When a shorted capacitor of polar (Pca21) Hf0.5Zr0.5O2 (001) between Mo(110) electrodes (8 cation planes thick, ordered alloy, bcc Mo strained to fit the film, abrupt single-domain model, polarization counted from cubic fluorite, with Ta in place of all the outermost cations and 1/2 O added for each outermost cation at its top interface, polarized toward the top interface, planes counted from the interface that the polarization points away from) is calculated with r2SCAN+rVV10 (remark: not checked against measurements), the cation–anion polar displacement along the film normal in cation plane 8 is 0.43 Å. When a shorted MIM capacitor with a wurtzite Al0.67Sc0.33N(0001) dielectric and Pt(111) electrodes (8 cation planes thick, ordered alloy with zigzag chains of the rarer cation, fcc Pt strained to fit the film, abrupt single-domain model, with 1/3 N removed for each outermost cation at its top interface, polarized away from the top interface, planes counted from the interface that the polarization points away from) is calculated with r2SCAN+rVV10 (remark: not checked against measurements), the cation–anion polar displacement along the film normal in cation plane 8 is 0.57 Å.